Calculated properties

interstitial B near the interface of SiO2 on Si3N4, 1.1 Å into the amorphous Si3N4 from interface 2, bonded to 1 N + 2 O at charge +3, bonded to 1 N + 1 O + 1 Si at charge -1 by DFT-HSE06 (remark: one site in one model; a metastable level; includes a wider rearrangement of the stack; this method missed its lab check) -> transition level above valence band of amorphous Si3N4 (+1/0) 2.87 eV, transition level below conduction band of amorphous Si3N4 (+1/0) 1.58 eV, transition level above valence band of amorphous SiO2 (+1/0) 5.20 eV, transition level below conduction band of amorphous SiO2 (+1/0) 2.27 eV